{"compound": "gaseous GeMe3Cl⁺", "system": "doublet, cation of: chlorotrimethylgermane", "method": "ωB97X-D3(BJ)", "zero-point energy [eV]": 2.974}
{"compound": "the aqueous oxidation of the Ge-H bond of GeH(GeH3)2-H (a cluster model of germanium) by HO2⁻", "system": "2 further explicit waters, etchant at 1 mol/L, one-step oxidation", "method": "ωB97M-V/C-PCM//B3LYP-D4", "remark": "this method missed its lab check; B3LYP-D4 and ωB97M-V disagree, so the saddle may be misplaced; probably too high, as this functional overestimates saddles with a long O-O bond; ωB97M-V's barriers for Ge and SiGe are far above those from measured etch rates", "Gibbs energy barrier at 25 °C (largest rise from the reactants or any minimum reached first) [kJ/mol]": 146.5, "log10 of the Eyring rate per bond in s⁻¹ (25 °C, 1 mol/L of etchant)": -12.9}